First-principles data

- Ir<sub>2</sub>MnRu<sub>3</sub> (space group P2/m): PBEsol D<sub>calc</sub> 15.51 g/cc, mean nearest-neighbor separation 2.610 Å, a 4.605 Å, unit-cell edge length b 2.662 Å, length of lattice vector c 6.484 Å, ∠(a, c) of the conventional cell 90.08 deg
- TiVCrMn (space group P4mm), W substituting for Mn, 1 in 8: r2SCAN a 2.934 Å, length of lattice vector c 5.949 Å, average distance from the dopant site to its 14 nearest neighbors 2.755 Å, atomic volume change ΔΩ/Ω<sub>0</sub> 1.591 %
- NbO<sub>6</sub>Pb<sub>2</sub>Ti (space group Fm-3m), Bi-for-Pb substitution (Bi<sub>Pb</sub>), site fraction 1/8: r²SCAN+SOC electronic DOS in a window of about ±0.4 eV centered on the Fermi energy 0.292 states/eV per atom
- FeIr<sub>2</sub>Rh, (100)-oriented film, ~8 Å thick ({110} of the parent tetragonal lattice), outermost Fe replaced by Ru: PBEsol electronic DOS in a window of about ±0.2 eV centered on the Fermi energy 1.357 states/eV per atom, spin polarisation near the Fermi level -1.16 %, max. atomic spin moment m<sub>s</sub> 2.449 μ_B
- Pt<sub>2</sub>Rh (space group I4<sub>1</sub>/amd), (001) slab, 11.6 Å slab: r²SCAN+SOC (remark: doubtful: it includes the strain energy of another functional's geometry) surface formation energy 2.4 J/m2
- ordered PbSnSe<sub>0.5</sub>Te<sub>1.5</sub> (space group C2/m), (100) slab, 21.8 Å slab: BEEF-vdW ionization potential 4.9 eV
- Na3NbS2Se2 (space group Fmm2), neutral Nb vacancy, 32-atom cell, from the pure elements: MACE-MPA-0+D3(BJ) (machine-learned potential) formation enthalpy 3.8 eV
- GeNiPt<sub>5</sub>Si<sub>2</sub> (space group Cm): r2SCAN electronic DOS in a window of about ±0.4 eV centered on the Fermi energy 0.263 states/eV per atom
- Sc3AlAs4S16 (space group I-4): r²SCAN+D3(BJ)-ATM enthalpy of formation -0.8 eV/atom
- Au<sub>2</sub>InSn (space group Pmmn): HSEsol theoretical band-gap energy 0.0 eV
- CuZnBi (space group F-43m), (110) surface, 8.7 Å film: BEEF-vdW (remark: doubtful: it includes the strain energy of another functional's geometry) surface formation energy 0.4 J/m2
- CdO<sub>7</sub>Zn<sub>6</sub> (space group C2), neutral O vacancy defect (Vac<sub>O</sub>) (site 2 of 4), 28-atom simulation cell, with respect to the elemental phases: r²SCAN+D4 formation enthalpy 4.2 eV
- F<sub>3</sub>GeK, (100)-oriented film, thickness: approx. 14 Å, indexing: ordered cell, substitution: Cs for outermost K: HSE06 electron affinity χ 0.6 eV
- N<sub>2</sub>SSeTeY<sub>4</sub> (space group Cm): HSE06 (remark: doubtful) effective mass of electrons 0.66 m_e
- GaIn<sub>4</sub>N<sub>6</sub>Sc (space group P3), neutral antisite Ga on the In sublattice (Ga<sub>In</sub>) (site 1 of 2), 36-atom simulation cell, with respect to the elemental phases: LDA (remark: doubtful: it includes the strain energy of another functional's geometry) formation enthalpy -0.9 eV
- Cr<sub>8</sub>TaZr<sub>3</sub> (space group Cm), Y-for-Zr substitution (Y<sub>Zr</sub>) (next to 12 Cr, 3 Ta and 1 Zr), site fraction 1/9: PBEsol electronic DOS in a window of about ±0.4 eV centered on the Fermi energy 0.771 states/eV per atom
- AlCoFe (space group P3m1), neutral Fe vacancy defect (Vac<sub>Fe</sub>) (8-fold site), supercell size: 36 atoms: HSE06 electronic DOS in a window of about ±0.4 eV centered on the Fermi energy 0.250 states/eV per atom, spin polarisation near the Fermi level 1.39 %, max. atomic spin moment m<sub>s</sub> 3.227 μ_B
- ordered Mg<sub>0.5</sub>Cd<sub>0.5</sub>S<sub>0.25</sub>Te<sub>0.75</sub> (space group C2), Bi-for-Te substitution (Bi<sub>Te</sub>) (site 2 of 2), site fraction 1/12: r2SCAN theoretical occupied-unoccupied gap 0.461 eV
- CrNi<sub>4</sub> (space group I4/m), (001) slab, 3.4 Å slab: r²SCAN+SOC electronic DOS in a window of about ±0.2 eV centered on the Fermi energy 1.364 states/eV per atom, max. atomic spin moment m<sub>s</sub> 3.842 μ_B, maximum absolute site-resolved orbital moment m<sub>orb</sub> 0.060 μ_B
- CuO<sub>7</sub>Rb<sub>4</sub>Si<sub>2</sub> (space group P-1), N-for-O substitution (N<sub>O</sub>) (site 3 of 4), site fraction 1/14: LDA (remark: doubtful: the moment doesn't fit the electron count, so bands are partly filled on this k-mesh) total spin magnetic moment of the cell 2.809 μ_B, max. atomic spin moment m<sub>s</sub> 0.754 μ_B
- KNa<sub>2</sub>P (space group Pmmn), (010) slab, 12.8 Å slab: PBEsol+D3(BJ)-ATM theoretical band-gap energy 0.5 eV
- Al<sub>6</sub>RuSi<sub>2</sub> (space group P-62m), (10-10) slab, 17.5 Å slab: r2SCAN mean nearest-neighbor separation 2.511 Å, vertical distance between the film's topmost and bottommost nuclei 15.71 Å, minimum nearest-neighbour distance 2.436 Å
- Li4MgCdCo2N4 (space group Pm): r2SCAN (remark: not the ground state) average volume per atom 10 Å3/atom
- LiZrPtGa (space group F-43m): HSE06 theoretical direct band gap 2.352 eV, directional harmonic mean hole mass ⟨1/m<sub>h</sub>*⟩⁻¹ 0.673 m_e